Calculated properties

ωB97X-D3(BJ) predicts that the gas-phase proton-transfer reaction Nb(NH2)Cl4 + NH3 → Nb(NH2)2Cl3 + HCl has a length of the newly formed Nb–N bond in the first product of 1.96 angstrom, a Mayer bond order of the new Nb-N bond in the first product of 1.23, a Nb Hirshfeld charge (first product) of 0.81 e, a r_H–Cl (new bond in product 2) of 1.28 angstrom and a H–Cl Mayer bond order in the second product (new bond) of 0.99.